HfZrMn2Fe2P4 [C222, #21] | MACE-MPA-0 (machine-learned potential) | volume per atom: 12.8 Å^3/atom
CaAg2TiS4 [I-4, #82] | LDA (remark: doubtful: it includes the strain energy of another functional's geometry) | formation enthalpy: -1.01 eV atom⁻¹
Sr2HfSnO6 [C2/m, #12] | PBEsol (remark: doubtful) | hole effective mass (harmonic mean over directions): 2.082 m_0
Ag2InGaTe4 [I-4], at 8 GPa | PBEsol | volume per atom: 27.7 Å^3/atom
AlSiP [Cm] | PBEsol | volume per atom: 20.4 Å^3/atom
NbW2S4 [C2/m, #12] | PET-OMat-S (machine-learned potential) | volume per atom: 16.8 Å^3/atom
MgScCuZn [F-43m, #216] | HISS | computed electronic band gap: 0.00 eV
BaHfSb2 [R-3m, #166] | PET-OMat-S (machine-learned potential) | elastic tensor component C44: 41.01 GPa | Voigt-Reuss-Hill Poisson ratio ν_VRH: 0.270 | polycrystalline longitudinal sound velocity: 3.443 km s⁻¹ | polycrystalline transverse sound velocity: 1.933 km s⁻¹ | Debye temperature from elastic constants: 200.5 K